{"formula": "I-loss channel forming RuI₂⁻ in DEA to gaseous RuI₃", "xc": "r2SCAN-D4//ωB97X-D3(BJ)", "remark": "not checked against measurements", "thermodynamic threshold (T = 0 K) [eV]": -0.78}
{"formula": "gas-phase ion-pair formation e⁻ + RhMeF → RhF⁻ + CH3⁺ + e⁻", "xc": "ωB97M-V//ωB97X-D3(BJ)", "remark": "not checked against measurements; a ground state's spin is unsure", "thermodynamic threshold (T = 0 K) [eV]": 10.75}
{"formula": "gas-phase dissociative electron attachment e⁻ + TaCl4(OPh) → TaCl4 + OPh⁻", "xc": "r2SCAN-D4//ωB97X-D3(BJ)", "remark": "not checked against measurements", "thermodynamic threshold (T = 0 K) [eV]": 1.12}
{"formula": "gas-phase electron-impact dissociative ionization YH₂(OH) + e⁻ → OH⁺ + YH₂ + 2e⁻", "xc": "CCSD(T)//ωB97X-D3(BJ)", "remark": "not checked against measurements", "thermodynamic threshold (T = 0 K) [eV]": 18.65}